Task: estimate the rev-vdW-DF2 result for Ni(acac)2 adsorbed on Al/Ni-terminated NiAl(110) precovered with 11.0 H per nm² (1.64 nm² cell, acac: acetylacetonate).
Answer: shortest Ni-Ni bond length at the adsorbate/surface interface 2.63 Å, minimum bond length from adsorbed-species nickel to surface aluminum 2.69 Å, minimum bond length from adsorbed-species oxygen to surface aluminum 1.92 Å, longest carbon-carbon bond length in the adsorbate 1.51 Å, maximum Ni-O bond length within the adsorbate 2.04 Å and maximum C-O bond length within the adsorbate 1.32 Å